Simulation summary

With PBEsol, we obtain for trigonal GaInPSb (P3m1) an average volume per atom of 26.8 Å^3/atom.
Calculations on monoclinic C4Nb2TaTi (P2/m) (uniaxial [010] strain of +3.6%) with r2SCAN (remark: without LO-TO splitting) yield a highest Γ-point phonon frequency of 715 1/cm.
With LDA, we obtain for trigonal Cu2GaO4Sc (P312) an electron effective mass of 0.57 mₑ.
With PBEsol, we obtain for ScTaIn2As2 (F222) a heat of formation of -0.26 eV per atom.
Calculations on tetragonal BC2Hf3 (I4/mmm) (at a pressure of 16 GPa) with PBE yield a cell length a of 3.264 angstrom, a length of lattice vector c of 13.81 angstrom, a density ρ of 12.87 g cm⁻³ and a mean nearest-neighbor separation of 2.269 angstrom.
Calculations on tetragonal MgO2Pb (P4mm) with rev-vdW-DF2 (remark: without LO-TO splitting) yield a highest Γ-point phonon frequency of 554 1/cm.
With PBE, we obtain for tetragonal AgBaCuO5Y (P4mm) (biaxial ε∥ = -0.5%, (001) plane) an average volume per atom of 13.9 Å^3/atom.
Calculations on Zn3InGaO6 (R3m) with PBEsol yield a density ρ of 6.095 g cm⁻³, a mean nearest-neighbor separation of 1.975 angstrom, a cell length a of 3.294 angstrom, a length of lattice vector c of 41.47 angstrom and a mean bond length between the Ga site and its 5 nearest neighbours of 1.930 angstrom.
With MACE-MPA-0 (machine-learned potential), we obtain for orthorhombic Hf2S8TiZr (C222) a lowest zone-center optical phonon frequency (negative if imaginary) of -72.18 1/cm.
With PET-OMAD-S (machine-learned potential), we obtain for an ultrathin sheet of BiSbSeTe2 a heat of formation of -0.22 eV per atom.
With PET-OMAD-S (machine-learned potential), we obtain for rhombohedral AlB2GaN4 (R3m) a heat of formation of -0.84 eV per atom.
With rev-vdW-DF2, we obtain for GaBN2 (P3m1) an average volume per atom of 12.9 Å^3/atom.